compound & symmetry & case & functional & remark & ΔE_sub [eV] \\
\hline
ScRhTe & F-43m & Pt substituting for Rh, 1 in 8 & r2SCAN & - & 0.8 \\
ZnIn4Ga5 & P1, No. 1 & Tl-for-Ga substitution (TlGa) (site 2 of 5), on 1 of 15 sublattice sites & BEEF-vdW & doubtful: it includes the strain energy of another functional's geometry & 0.2 \\
La2Pt4Al3Si & P-4m2, No. 115 & Au-for-Pt substitution (AuPt) (site 1 of 3), on 1 of 16 sublattice sites & r2SCAN+rVV10 & doubtful & 1.0 \\
Ga6Ge5 & R-3c, No. 167 & Pb-for-Ga substitution (PbGa), on 1 of 36 sublattice sites & HSE06 & doubtful: it includes the strain energy of another functional's geometry & 1.3 \\